Computed values

formula; system; theory; remark; stable charge with the Fermi level at the VBM of bixbyite In2O3 [e]; stable charge with the Fermi level at the CBM of bixbyite In2O3 [e]
near-interfacial N-on-O defect (H added) in Al2O3 (amorphous) on In2O3(001) (bixbyite); located in bixbyite-type In2O3 at a distance of 0.1 Å from interface 1; TASK; "one site in one model; shallow levels aren't counted; the passivant doesn't stay bonded at the defect; includes a wider rearrangement of the stack"; 4; 0.00